compound & symmetry & case & functional & result \\
\hline
YUO$_{4}$ & P4/mmm & +1.6% biaxial strain in the (001) plane & HSE06 & magnetization M 0.17 Bohr magnetons per atom \\
ZrOsCoGa & F$\bar{4}$3m & - & optPBE-vdW & B$_{0}$ 187 GPa \\